Computed values

Q: What does r²SCAN give for tetragonal YBi2O4Br (P4/mmm)?
A: The density is 7.75 g cm⁻³, the signed distance to the hull of all other phases (positive above) is -72 meV atom⁻¹ and the atomisation energy per atom is 4.83 eV/atom.

Task: estimate the optB86b-vdW result for orthorhombic DyAsTe (Pnma).
Answer: density 8.15 g cm⁻³ and signed distance to the hull of all other phases (positive above) -86 meV atom⁻¹